Simulation summary

Within HSE, rhombohedral silver fulminate (AgCNO) is found to have a calculated band gap of 4.32 eV.